Nb2N in P-31m, O_i diffusion; r²SCAN+rVV10 on rescaled r²SCAN geometries (remark: not checked against measurements); E_m in the (001) plane (w/o ZPE) 1.77 eV; E_m in the (001) plane (incl. r2SCAN ZPE) 1.75 eV
monoclinic ZrO2 in P2_1/c, La_Zr-v_O associate, charge -2, spin 1/2, on the O site with 3 Zr at a mean 2.09 Å, about C1 symmetry, nucleus: Zr with 6 O at 2.05 to 2.35 Å, 3.31 Å from the atom with the most spin; DFT-HSE06 (remark: hardly checked against measurements for such a metal; the orbital term is left out, and may be large; the isotropic part lacks core polarization); b(⁹¹Zr) (axial hf coupling, A∥ = a + 2b) 3.11 MHz
a-SiC:H with 42 at.% H (modeled as Si40C44H60), reaction Si-CH3 + H2S → Si-SH + CH4 of one molecule with one Si-CH3 bond, at one 1.86 Å bond picked as typical, with the attacked Si bonded to 4 C, and the leaving C to 3 H and 1 Si at angles of 107°, 113° and 114° to the bond; transition-state theory on r²SCAN+rVV10 (remark: not checked against measurements; the glass is a bond-switching model; the highest of 2 saddles; no tunnelling or back reaction); pre-exponential factor including the ZPE term at 900 °C (log10 of the value in s⁻¹) 12.4
ordered In0.5Al0.5P in P-4m2, Nb_In; DD-RSH-CAM (remark: less sure for a partly filled d or f shell); trap level E_t − E_v (+1/0) 0.91 eV; donor ionization energy (+1/0) 1.47 eV; acceptor ionization energy (0/−1) 2.23 eV; trap depth E_c − E_t (0/−1) 0.15 eV
Mo((CH3)3CN)2(N(CH3)2)2 adsorbed on Mo(321) precovered with 7.8 H per nm², 1.67 nm² cell; rev-vdW-DF2; total net Bader charge summed over the adsorbate atoms -1.39 e; ΔΦ_ads -1.52 eV; largest harmonic frequency of the adsorbed species 3092 1/cm
the reaction W(C6H6)2(g) + 18 CH3CH2OH(g) → W(s) + 18 CH3CHO(g) + 12 CH4(g); r²SCAN+rVV10//rev-vdW-DF2 (remark: this method missed its lab check, putting depositions too far uphill); reaction energy without zero-point or thermal corrections 1.40 eV; reaction free energy at 200 °C with each gas at 1 bar -9.00 eV; reaction free energy at 300 °C with each gas at 1 bar -10.74 eV; reaction free energy at 400 °C with each gas at 1 bar -12.48 eV
individual Y atom on an uncovered GaN(10-10) substrate; transition-state theory on HSE06//r²SCAN+rVV10 with r²SCAN+rVV10's prefactor (remark: the same calculation in r2SCAN+rVV10 missed its lab check on barriers; the adatom is metastable, as it's lower once it enters or rearranges the surface); hopping rate per path in the second easiest direction at 25 °C 5.4e-38 s⁻¹; hopping rate per path in the second easiest direction at 100 °C 6.4e-28 s⁻¹; hopping rate per path in the second easiest direction at 250 °C 2e-16 s⁻¹; hopping rate per path in the second easiest direction at 400 °C 4.6e-10 s⁻¹
gaseous SiFI2, name: fluorodiiodosilyl radical; binary-encounter-Bethe (BEB) theory on G0W0 levels//ωB97X-D3(BJ) (remark: not checked against measurements); electron impact energy at maximum σ_ion 59 eV
trifluoroacetylacetone (enol) adsorbed on Si(111), with one H on each top Si atom, coverage 0.87 per nm², intact; ωB97M-V//r²SCAN+rVV10 (remark: not checked against measurements; at best metastable, as a reacted form is lower in r2SCAN+rVV10); adsorption energy, negative when adsorption is favourable -0.44 eV
α-cristobalite SiO2(101) surface with 4.9 single silanol groups per nm², surface O atom (bonded to Si, and to Ge of the adsorbate; 0.1 Å above the adsorbate-free surface's top heavy atom) beside the adsorbed product of the step O-Ge(OMe)3* + Sb(SiMe3)3 → O-Ge(OMe)2(Sb(SiMe3)2)* + SiMe3(OMe) (earlier: Ge(OMe)4 binds at O-H and loses OMe as MeOH), coverage 0.61 per nm²; r²SCAN ΔSCF on r²SCAN+rVV10 geometries (remark: its lab check passed, but had no case like this; the product may have lower forms; less sure, as electrons probably drifted into a level that the hole pulls down); E_B(O 1s) (adsorbate-free surface E_vac = 0, calibrated to one experimental line) 537.21 eV; XPS chemical shift of O 1s from the substrate component -0.76 eV; O 1s core-level shift from the substrate line (final-state part only) -0.73 eV
bare TiO2 rutile (110) surface, surface Ti atom (bonded to 5 O, and to S of the adsorbate; 1.0 Å below the adsorbate-free surface's top heavy atom) beside the adsorbed product of the step H2S → SH* + H* (H2S dissociates at a bond to H), coverage 0.87 per nm²; r²SCAN+rVV10 (remark: the product may have lower forms); minimum Ti–O bond length 1.94 Å; maximum Ti–O bond length 2.20 Å; Ti(surface)-S(adsorbate) bond distance 2.36 Å
monoclinic (P21/c) HfO2 with N on 3.12% of the anion sites and H on 3.12% of the anion sites, stress-free, Hf32O60N2H2 cell; r²SCAN+rVV10 (remark: not checked against measurements); polycrystalline bulk modulus in the Hill approximation 213 GPa; Hill shear modulus, G_H 103 GPa
CH3CH2OH* → CH3CHOH* + H* step on an Ru(0001) slab with 1.9 chd per nm² already adsorbed, 1.59 nm² cell, chd: 1,3-cyclohexadiene; optB88-vdW//rev-vdW-DF2 (remark: the same calculation in rev-vdW-DF2 missed its lab check on clean surfaces' barriers; any barrier to entering the layer is left out); energy of the activated complex relative to the reactant in the gas phase 0.02 eV
amorphous InGaZnO4 quenched at 3 K/ps, O atom (bonded to 1 In, 1 Ga and 1 Zn; 3.19 Å from the defect) at an O vacancy with one H 2.9 Å away (charge -1; as H on metal; the missing O was bonded to 3 In; the metals nearest to the vacant site are In at 1.9 Å, In at 1.9 Å, In at 2.0 Å, Zn at 2.9 Å and Ga at 3.5 Å); LAK on r²SCAN geometries (remark: such values missed their lab check; a learned potential made the glass; metals trap two of the electrons, and in HSE06 such forms are almost never as stable as charge +1; includes a lasting rearrangement of the glass); C_Q(¹⁷O) 4.31 MHz
OH-terminated α-Al2O3(0001) with 15.3 bridging OH nm⁻², band of the antisymmetric deformation of CH3 bonded to Si (6 modes per cell) at the reacting site before the step O-SiMe3* + AlMe3 → O-AlMe2* + SiMe4 (earlier: SiMe3(NMe2) binds at O-H and loses NMe2 as HNMe2), 1.4 nm² cell; DFT-PBEsol (remark: not checked against measurements; rough, from few k-points); total in-plane IR intensity per cell (both components added) 3.9 km/mol
zinc-blende ZnS in F-43m, Cu on Zn's site, with the pure elements as reservoirs; r²SCAN with HSE06 band edges (remark: not checked against measurements); formation energy (E_F = E_g/2) 1.49 eV; lowest-formation-energy charge state at midgap -1 e
pristine (110) surface of rutile SnO2, ordered monolayer of the carboxylic acid C7HF5O2 (R-COOH → RCOO* + H*, R = pentafluorophenyl, H* on a surface anion), 2.33 molecules per nm², 1 per cell; rev-vdW-DF2 (remark: sensitive to the slab's thickness); average number of bonds to the surface 2 per molecule; mean bond length between adsorbate O and surface Sn 2.20 Å
the gas-phase protolysis MoO(CH3O)3Cl + CH3OH → MoO(CH3O)4 + HCl; PBE0-D3(BJ)//ωB97X-D3(BJ) (remark: the same calculation in ωB97M-V missed its lab check on activation energies; the saddle lies below the separated products); enthalpy barrier at 298 K with respect to the free reactants on the singlet potential energy surface -0.2 kJ mol⁻¹
non-polar orthorhombic (Pbcn) HfO2 with Ho on 6.25% of the cation sites and compensating vacancies on 1.56% of the O sites, stress-free, one quasi-random Hf30Ho2O63 cell; r²SCAN+rVV10 (remark: not checked against measurements); total energy difference with respect to the polar Pca2_1 polymorph 90.5 meV per formula unit
hexagonal La2O3, Ge_La-Si_La associate, charge -1, spin 1/2, about C1 symmetry, nucleus: La with 7 O at 2.39 to 2.88 Å, 3.48 Å from the atom with the most spin; DFT-HSE06 (remark: this charge is never the stable one); atomic spin population (Voronoi partitioning) 0.079 electrons; s-orbital spin population in the atom's PAW sphere 0.002 electrons; site-projected net spin of p character (PAW sphere) 0.006 electrons; d contribution to the site's PAW-sphere spin magnetisation 0.025 electrons; N_f↑ − N_f↓ in the atom's PAW sphere 0.007 electrons
one H atom captured in an O vacancy in a-InSnZnO_x (In:Sn:Zn = 3:1:2), mean over sites; HSE06 + transition-state theory with r²SCAN prefactors (remark: a learned potential made the glass; not checked against measurements; only 6 of 12 sites gave a value; in r2SCAN it would probably ionise first at some sites); log10(rate/s⁻¹) at T = 100 °C, metal-bound H hopping to another metal by the lowest-barrier path, charge +1 -4.1; log10(rate/s⁻¹) at T = 250 °C, metal-bound H hopping to another metal by the lowest-barrier path, charge +1 0.8; log10(rate/s⁻¹) at T = 400 °C, metal-bound H hopping to another metal by the lowest-barrier path, charge +1 3.6
the aqueous cleavage of the W-O bond of WO2(OH)-OWO2OH (a cluster model of WO3) by water (helped by NH3), 3 further explicit waters, etchant at 1 mol/L, hydrolysis; ωB97M-V/SMD//B3LYP-D4 (remark: this method missed its lab check; the vibrations don't confirm a saddle; includes the metal's uptake of water; the metal may hold too few waters; forms with a further bridge, which can be much lower, were left out); free energy change from the separate reactants to the W-O bond-breaking transition state at 25 °C -37.8 kJ mol⁻¹
aminated monoclinic HfO2(001), with 3.8 bridging NH2 and 3.8 bridging OH per nm², band of the symmetric Si-C stretch of CH3 bonded to Si (one mode per cell) at the reacting site after the step N-H* + SiMe3(NMe2) → N-SiMe3* + HNMe2, 1.1 nm² cell; rev-vdW-DF2 (remark: such values missed their lab check in r2SCAN+rVV10; the product may have lower forms); harmonic vibrational wavenumber ν̃ 601 1/cm
Mg segregant at the Ta-terminated Ir(111)/WC-type TaN(0001) coincidence interface, one solute atom per 1.02 nm², matched at 16:13 surface cells, rotated by 13.9°, TaN strained by 2.7% and 2.7%; RPBE (remark: the same calculation in r2SCAN missed its lab check; an idealized interface, with no sites tried inside the TaN; the conductor would break within itself first); Rice-Wang change in cleavage work per impurity atom (negative when embrittling), impurity left on the TaN side of the cleaved interface 0.15 eV